DFT results

Q: What does rVV10 give for Hf2WTiSi4 (Pmm2, #25) (remark: doubtful: it includes the strain energy of another functional's geometry)?
A: The heat of formation is -0.21 eV atom⁻¹.

Task: estimate the G0W0+BSE result for SrCaBiSbO6 (R3, #146).
Answer: exciton binding energy (lowest direct state) 0.460 eV, E_X (lowest bright state) 3.725 eV and RI at 589 nm (incl. excitons) 2.263